Calculated properties

At the r2SCAN+rVV10 level, Be6BPO4N4 (Pnma) shows a crystal density of 3.17 g cm⁻³, a formation energy ΔE$_{cp}$ relative to the most competing phases of 36 meV/atom and a cohesive energy of the solid of 6.10 eV atom⁻¹. According to r2SCAN+rVV10, W$_{3}$ZrSr$_{2}$Ba$_{2}$O$_{6}$N$_{6}$ (Cc) has a crystal density of 7.59 g cm⁻³, a formation energy ΔE$_{cp}$ relative to the most competing phases of 77 meV/atom and a cohesive energy of the solid of 6.36 eV atom⁻¹. According to r2SCAN+rVV10, Mo$_{2}$HfO$_{8}$ (P$\bar{3}$m1) has a crystal density of 4.91 g cm⁻³, a formation energy ΔE$_{cp}$ relative to the most competing phases of 27 meV/atom and a cohesive energy of the solid of 6.32 eV atom⁻¹. According to r2SCAN meta-GGA, PtGe (P6$_{3}$/mmc) has a crystal density of 12.98 g cm⁻³, a formation energy ΔE$_{cp}$ relative to the most competing phases of 33 meV/atom, a cohesive energy of the solid of 5.22 eV atom⁻¹ and a N(E$_{F}$) of 0.41 per eV per atom. According to r2SCAN meta-GGA, LiBiSe2 (Fd-3m) has a crystal density of 6.37 g cm⁻³, a formation energy ΔE$_{cp}$ relative to the most competing phases of -14 meV/atom and a cohesive energy of the solid of 3.05 eV atom⁻¹. At the r2SCAN meta-GGA level, CsLaC₂O₆ (C2/c) shows a crystal density of 4.12 g cm⁻³, a formation energy ΔE$_{cp}$ relative to the most competing phases of 7 meV/atom and a cohesive energy of the solid of 5.98 eV atom⁻¹. At the optB86b-vdW level, B$_{3}$S$_{3}$Cl$_{3}$ (P6$_{3}$/m) shows a crystal density of 1.78 g cm⁻³ and a formation energy ΔE$_{cp}$ relative to the most competing phases of -10 meV/atom. According to HSE06 hybrid DFT, NdLaO$_{3}$ (P3m1) has a crystal density of 6.93 g cm⁻³ and a formation energy ΔE$_{cp}$ relative to the most competing phases of 25 meV/atom. According to r2SCAN meta-GGA, Ba$_{3}$Sb$_{2}$O$_{8}$ (R$\bar{3}$m) has a crystal density of 5.69 g cm⁻³, a formation energy ΔE$_{cp}$ relative to the most competing phases of 60 meV/atom and a cohesive energy of the solid of 4.91 eV atom⁻¹. According to r2SCAN+rVV10, Si$_{9}$C$_{9}$F (P3m1) has a crystal density of 3.17 g cm⁻³, a formation energy ΔE$_{cp}$ relative to the most competing phases of 30 meV/atom and a cohesive energy of the solid of 6.47 eV atom⁻¹. According to r2SCAN meta-GGA, Zr$_{5}$Hf$_{2}$B$_{4}$N$_{4}$ (R$\bar{3}$m) has a crystal density of 8.38 g cm⁻³, a formation energy ΔE$_{cp}$ relative to the most competing phases of 32 meV/atom, a cohesive energy of the solid of 7.14 eV atom⁻¹ and a N(E$_{F}$) of 0.24 per eV per atom. According to r2SCAN meta-GGA, Hf$_{2}$ON$_{2}$ (Ibca) has a crystal density of 10.51 g cm⁻³, a formation energy ΔE$_{cp}$ relative to the most competing phases of 10 meV/atom and a cohesive energy of the solid of 7.49 eV atom⁻¹. According to r2SCAN meta-GGA, GeSi$_{7}$C$_{8}$ (P6$_{3}$mc) has a crystal density of 3.60 g cm⁻³, a formation energy ΔE$_{cp}$ relative to the most competing phases of 51 meV/atom and a cohesive energy of the solid of 6.30 eV atom⁻¹. At the r2SCAN+rVV10 level, ScCa$_{2}$SbN$_{4}$ (P2/c) shows a crystal density of 4.93 g cm⁻³, a formation energy ΔE$_{cp}$ relative to the most competing phases of 31 meV/atom and a cohesive energy of the solid of 4.93 eV atom⁻¹. According to r2SCAN meta-GGA, Ni2Pt2As5 (P-6m2) has a crystal density of 9.55 g cm⁻³, a formation energy ΔE$_{cp}$ relative to the most competing phases of 196 meV/atom, a cohesive energy of the solid of 4.17 eV atom⁻¹ and a N(E$_{F}$) of 0.45 per eV per atom. According to r2SCAN meta-GGA, Sr$_{7}$H$_{12}$Br$_{2}$ (P$\bar{6}$) has a crystal density of 3.73 g cm⁻³, a formation energy ΔE$_{cp}$ relative to the most competing phases of -7 meV/atom and a cohesive energy of the solid of 3.00 eV atom⁻¹. According to r2SCAN meta-GGA, IrSnBr$_{5}$ (P2$_{1}$) has a crystal density of 4.86 g cm⁻³ and a cohesive energy of the solid of 3.04 eV atom⁻¹. According to r2SCAN meta-GGA, CuNi$_{4}$Zr (F$\bar{4}$3m) has a crystal density of 8.73 g cm⁻³, a formation energy ΔE$_{cp}$ relative to the most competing phases of -38 meV/atom, a cohesive energy of the solid of 5.04 eV atom⁻¹ and a N(E$_{F}$) of 0.59 per eV per atom. According to r2SCAN+U, CuVO3 (C2/m) has a crystal density of 4.53 g cm⁻³ and a formation energy ΔE$_{cp}$ relative to the most competing phases of 35 meV/atom. According to r2SCAN meta-GGA, FeBi2 (I4/mcm) has a crystal density of 10.98 g cm⁻³, a formation energy ΔE$_{cp}$ relative to the most competing phases of 360 meV/atom, a cohesive energy of the solid of 2.72 eV atom⁻¹ and a N(E$_{F}$) of 0.51 per eV per atom. According to r2SCAN+rVV10, Mo$_{2}$WTe$_{6}$ (P2$_{1}$/m) has a crystal density of 8.04 g cm⁻³, a formation energy ΔE$_{cp}$ relative to the most competing phases of 9 meV/atom, a cohesive energy of the solid of 4.17 eV atom⁻¹ and a N(E$_{F}$) of 0.17 per eV per atom. At the r2SCAN meta-GGA level, ZnTlBO₃ (P1̄) shows a crystal density of 5.67 g cm⁻³, a formation energy ΔE$_{cp}$ relative to the most competing phases of 27 meV/atom and a cohesive energy of the solid of 4.88 eV atom⁻¹. At the r2SCAN meta-GGA level, NbTaC$_{2}$ (P6$_{3}$/mmc) shows a crystal density of 11.09 g cm⁻³, a cohesive energy of the solid of 8.09 eV atom⁻¹ and a N(E$_{F}$) of 0.174 per eV per atom. According to r2SCAN+U, Fe$_{9}$O$_{10}$ (P$\bar{1}$) has a crystal density of 5.38 g cm⁻³ and a formation energy ΔE$_{cp}$ relative to the most competing phases of 48 meV/atom.